First-principles data

compound, system, functional, remark, ΔE for detaching one adatom to infinite separation on the surface [eV]
"Pd_n cluster (n = 6) on silylated α-cristobalite SiO₂(101) (OSiMe3 coverage 2.4 nm⁻², OH coverage 2.4 nm⁻²)", "best structure from the search, no reaction with the substrate", DFT (PBEsol), the same calculation in r2SCAN+rVV10 missed its lab check; may include a change of the surface itself; an atom lies within the surface; rests on an intact structure that is metastable against reacting with the surface; the program warned about an electronic state, 1.01